Simulation summary

Crystal, Space group, Case, Method, Remark, Result
Ni2Si, #62, "sulfur interstitial (S_i), other low-energy S site, coordination shell 5 Ni + 2 Si, distance to nearest ideal Si position 1.54 Å", r²SCAN, "not checked against measurements; the small cell strains the interstitial, raising its energy", ΔE without ZPE vs. the lowest-energy r2SCAN site (S next to 4 Ni and 2 Si) 0.08 eV
Ni, Fm-3m, "interstitial Br, ferromagnetic, another low site, Br next to 7 Ni, 1.52 Å from the nearest ideal Ni site", PBEsol on rescaled RPBE geometries, "not checked against measurements; the small cell strains the interstitial, raising its energy", "relative energy above the RPBE most stable site (Br next to 6 Ni, host Ni displaced off the lattice sites), without zero-point energy 0.05 eV"
CoSi2, #225, "oxygen interstitial (O_i), alternative low-energy configuration, O coordinated to 2 Si and 2 Co, 1.33 Å from the closest Si site of the defect-free lattice", PBEsol on rescaled r²SCAN geometries, not checked against measurements, "relative energy above the r2SCAN lowest-energy site, where O has 2 Si nearest neighbors and host Co atoms are relaxed off their lattice sites, no ZPE 0.08 eV"